Q: What does DFT (LDA) give for C3H12AlN (R3m, No. 160) (under biaxial strain of +2.4% in the (11-20) plane)?
A: The E_strain is 0.027 meV/atom and the ⟨σ∥⟩ (tension positive) is 0.042 GPa.

Q: What does WC give for Ba2BiBr (R-3m) (-3% biaxial strain in the (0001) plane)?
A: The E_strain is 8.979 meV/atom and the ⟨σ∥⟩ (tension positive) is -1.188 GPa.

Q: What does SevenNet-0 (machine-learned potential) give for CuZnAs (P63mc) (-4.5% biaxial strain in the (11-20) plane)?
A: The E_strain is 24.97 meV/atom and the ⟨σ∥⟩ (tension positive) is -5.287 GPa.

Task: estimate the SevenNet-0 (machine-learned potential) result for NiAgCu2 (P2/m, No. 10) (under biaxial strain of +1% in the (100) plane).
Answer: E_strain 1.646 meV/atom and ⟨σ∥⟩ (tension positive) 1.940 GPa